Crystal; Symmetry; System; Functional; Remark; Voronoi spin population of the atom [electrons]
diamond cubic Si; Fd3̄m; tin-tellurium pair (Sn_Si–Te_Si), charge +1, spin 1/2, about C3v symmetry, nucleus: Si with 4 Si at 2.35 to 2.36 Å, 5.74 Å from the atom with the most spin, mean of 3 alike; r2SCAN on HSE06 geometries; probably depends on the cell's size; 0.004
HfZrO4; Pc; Ta on Hf's site next to Y on Hf's site, polar orthorhombic phase, Hf and Zr in alternate (001) planes, charge +1, spin 1/2, about C1 symmetry, nucleus: Hf with 7 O at 2.09 to 2.28 Å, 2.12 Å from the atom with the most spin; PBEsol on HSE06 geometries; a lower, rearranged state exists; -0.007
m-HfO₂; -; nitrogen-yttrium pair (N_O–Y_Hf), charge +3, spin 1/2, on the O site with 3 Hf at a mean 2.08 Å, about C1 symmetry, nucleus: Hf with 7 O at 2.03 to 2.31 Å, 3.08 Å from the atom with the most spin; DD-PBE0 on HSE06 geometries; -; 0.009
3C-SiC; F4̄3m; gold replacing silicon, 3C polytype, charge +2, spin 1/2, about C3v symmetry, nucleus: Si with 4 C at 1.88 to 1.89 Å, 3.43 Å from the atom with the most spin, mean of 3 alike; DD-PBE0 on HSE06 geometries; -; -0.001